Simulation summary

Q: What does r2SCAN give for Cu2S3Sc2Te [C2]?
A: The formation enthalpy is -1.28 eV/atom.

Q: What does LDA give for MgPb3S5Sn [R3m]?
A: The formation enthalpy is -0.74 eV/atom.

Q: What does HSE06 give for Au2BaP2 [P2_1/m]?
A: The formation enthalpy is -0.49 eV/atom.

Task: estimate the r²SCAN+SOC result for BaPtZn3 [I4mm].
Answer: formation enthalpy -0.44 eV/atom